Calculated properties

formula & space group & case & theory & remark & result \\
\hline
Ru & P6₃/mmc, hexagonal & ordered substitutional alloy with Co occupying 1/16 of the Ru sites, cell formula Ru₁₅Co, SG P6̄m2, charge 0, tensile axis [0001], other σij = 0 & DFT-PBEsol & may be of another magnetic state & true stress at 10.4% elongation 43.6 GPa; true stress at 10.8% elongation 43.5 GPa; true stress at 11% elongation 43.1 GPa; true stress at 11.2% elongation 43.3 GPa; true stress at 11.6% elongation 42.7 GPa; true stress at 11.9% elongation 42.8 GPa \\
Pd & Fm-3m & in tension along [100], other stresses relaxed & DFT-PBEsol & past the first instability in r2SCAN & true stress at 22.5% elongation 24.3 GPa; true stress at 25% elongation 25.7 GPa; true stress at 27.5% elongation 26.8 GPa; true stress at 30% elongation 27.6 GPa; true stress at 32.5% elongation 28.1 GPa; true stress at 35% elongation 28.4 GPa \\
tetragonal MgF₂ & P4₂/mnm, tetragonal & rutile-type structure, uniaxial tension along [100], other stresses relaxed & DFT-PBEsol & - & true stress at 1% elongation 0.73 GPa; true stress at 2.5% elongation 1.86 GPa; true stress at 5% elongation 3.82 GPa; true stress at 7.5% elongation 5.82 GPa; true stress at 10% elongation 7.79 GPa; true stress at 12.5% elongation 9.67 GPa \\
hexagonal Co & P6₃/mmc, hexagonal & [101̄0] tensile deformation with full transverse and shear relaxation & RPBE & - & true stress at 1% elongation 2.40 GPa; true stress at 2.5% elongation 5.79 GPa; true stress at 5% elongation 11.0 GPa; true stress at 7.5% elongation 15.3 GPa; true stress at 10% elongation 18.5 GPa \\
cubic GaSb & F4̄3m, cubic & [100] tensile deformation with full transverse and shear relaxation & DFT (r2SCAN) & - & true stress at 30% elongation 13.6 GPa; true stress at 32.5% elongation 13.0 GPa \\
cubic NaCl & Fm3̄m, cubic & [110] tensile deformation with full transverse and shear relaxation & DFT (r2SCAN) & - & true stress at 15% elongation 4.36 GPa; true stress at 17.5% elongation 4.79 GPa; true stress at 18.1% elongation 4.88 GPa; true stress at 18.8% elongation 4.97 GPa; true stress at 20% elongation 5.12 GPa \\
tetragonal TiO₂ & I4₁/amd, tetragonal & anatase-type lattice, tensile strain along [110] under uniaxial stress, other stresses relaxed & RPBE & past the first instability in r2SCAN & true stress at 7.5% elongation 11.9 GPa; true stress at 10% elongation 15.7 GPa; true stress at 12.5% elongation 19.3 GPa; true stress at 15% elongation 22.6 GPa; true stress at 17.5% elongation 25.6 GPa; true stress at 20% elongation 28.4 GPa \\
cubic SiC & F4̄3m, cubic & under uniaxial strain perpendicular to (111), in-plane lattice parameters fixed & RPBE & - & true stress at 1.2% elongation 6.06 GPa; true stress at 3% elongation 14.4 GPa; true stress at 6% elongation 26.3 GPa; true stress at 9% elongation 35.3 GPa; true stress at 12% elongation 41.0 GPa; true stress at 15% elongation 42.5 GPa \\